Calculations on Fe$_2$NiRu(110) surface (P4/mmm, no. 123) (6.3 Å film) with PBEsol yield an E$_{vac}$ − E$_F$ of 5.1 eV.
With PET-MAD-S 1.6 (machine-learned potential), we obtain for Au$_2$CuSn$_3$ (P-3m1, no. 164) a frequency of the lowest Γ-point optical mode (negative values denote imaginary frequencies) of 27.29 cm^-1.
Calculations on the (100) surface of ZnO (P42/mnm) (5.5 Å film) with HSE06@PBE (remark: doubtful: differences from other cells or methods may come from unequal k-meshes, smearings or other settings) yield a calculated energy band gap of 3.2 eV. When bulk ZnO (P63mc) is measured, the band gap is 3.2 eV (300 K).
With MACE-MPA-0 (machine-learned potential), we obtain for a neutral Bi antisite on the Se site (site 2 of 4) in a sheet of BiSb$_3$Se$_4$Te$_2$ (20-atom cell, from the pure elements) a ΔE$_f$ of 0.7 eV.
With HSE06+D3(BJ), we obtain for the (10-10) surface of wurtzite ZnSe (P63mc) (3.5 Å film) a calculated energy band gap of 3.3 eV. Measurements on bulk ZnSe (wurtzite, P63mc) find a band gap of 2.8 eV (300 K, direct).
Calculations on ClCrO$_4$Sr$_2$ (Pbcm, no. 57) with PW91 yield a maximum local spin moment of 0.882 μ_B.
Calculations on wurtzite cadmium telluride(10-10) surface (8.1 Å film) with PBE yield a valence band maximum below the vacuum level of 5.3 eV. In experiments on CdTe (F-43m), the ionisation energy is 5.78 eV.
Calculations on a two-dimensional (2D) nanosheet of ordered Hf$_{0.5}$Ti$_{0.5}$Se$_2$ (C2/m, no. 12) (2 layers) with PBEsol yield an E$_{vac}$ − E$_F$ of 5.4 eV.